* bare Mo(110) versus amorphous Si3N4 with 4.3 NH2 and 4.3 NH per nm², initial uptake of MoCl5 after the inhibitor pyrrole (100 Pa; a full layer wherever it stays), precursor at 10 Pa: transition-state theory on r2SCAN+rVV10 (no better than guessing on published processes) (remark: this method missed its lab check on sticking probabilities; first steps on ideal surfaces, not a film's selectivity; one patch of a glass that a learned potential made; the slab has a lower form; this approach missed its lab check on selectivity; uptake on Mo(110) is rough; uptake on Si3N4 is rough) orders of magnitude by which uptake on Mo(110) is faster than on Si3N4 at 250 °C 0.0, orders of magnitude by which uptake on Mo(110) is faster than on Si3N4 at 400 °C -0.9